DFT results

Ta7Co6 [R-3m], +3% uniaxial strain along [0001] / PET-MAD-S 1.6 (machine-learned potential) / volume 14.3 Å³/atom
Nb3Ru5Ni4 [Pmmm] / r2SCAN+rVV10+SOC / density of states within about 0.4 eV of the Fermi level 0.765 states/eV per atom
ordered TiTa0.5Nb0.5NiGe5 [I4/mmm] / PBEsol / density of states within about 0.4 eV of the Fermi level 0.504 states/eV per atom / elastic constant C11 218.0 GPa / elastic constant C12 68.75 GPa / elastic constant C13 77.33 GPa / elastic constant C33 205.2 GPa / elastic constant C44 49.94 GPa
RuFeCoGa [P-42m] / r2SCAN / theoretical band gap 0.00 eV
AlAuTi [P6_3/mmc], -0.75% biaxial strain in the (10-10) plane / HSE06 / density of states within about 0.2 eV of the Fermi level 0.591 states/eV per atom / energy relative to the unstrained cell 1.625 meV/atom / mean in-plane stress, positive in tension -1.923 GPa
Ni3Ti [P2_1/m] / OFR2 / theoretical band gap 0.00 eV
ZnLiTlS2 [I-4m2] / r2SCAN / bulk modulus 39 GPa
Ga3Co4V [P4/mmm] / PBEsol / theoretical band gap 0.00 eV
Na2VS2F [C2/m], at 8 GPa / PBEsol / volume 13.7 Å³/atom
AgY2Mg [Amm2] / PET-OMat-S (machine-learned potential) / formation energy -0.14 eV/atom
ordered Ag2GeS2Te0.5Se0.5 [Cm], +2% biaxial strain in the (001) plane, other dimensions held / PBEsol / theoretical band gap 0.22 eV
ZrCu2Sn [P63/mmc], -3.6% biaxial strain in the (0001) plane, other dimensions held / HSE06 / density of states within about 0.2 eV of the Fermi level 0.101 states/eV per atom
carbon diselenide (CSe2) [P4_2/mnm], started as P42/mnm / SevenNet-0 (machine-learned potential) (remark: doubtful: it includes the strain energy of another functional's geometry) / formation energy 0.66 eV/atom
HfPbSiO5 [C2/c], -0.75% biaxial strain in the (100) plane / MACE-MPA-0 (machine-learned potential) / volume 13.9 Å³/atom
3R-niobium disulfide / LDA / volume 18.0 Å³/atom
anticotunnite lithium oxide / LAK (remark: doubtful: it includes the strain energy of another functional's geometry) / formation energy -1.93 eV/atom [expt.: Li2O (fluorite type, Fm-3m): formation enthalpy -142.4 kcal/mol (298 K)]